formula	system	method	remark	IR intensity per cell from the dynamic dipole normal to the surface [km/mol]
Si(100)-(2×1) with the dangling bond of each dimer atom saturated by H	band of the symmetric stretch of H bonded to two B (the higher in wavenumber of 2 such; one mode per cell) at the reacting site after the step Si-H* + B2H6 → Si-B2H5* + H2, A_cell = 1.2 nm²	r2SCAN+rVV10	not checked against measurements; the product may have lower forms	0.0
amorphous SiO2 with 4.1 OH/nm²	band of the bend of OH bonded to Si (mixed with the motion of the slab's own bonds; the lower in wavenumber of 2 such; one mode per cell) at the reacting site before the step O-H* + SiCl4 → O-SiCl3* + HCl, A_cell = 1.5 nm²	DFT (PBEsol)	not checked against measurements; one small patch, and a learned potential made the glass; less sure, as it couples to atoms that were held	21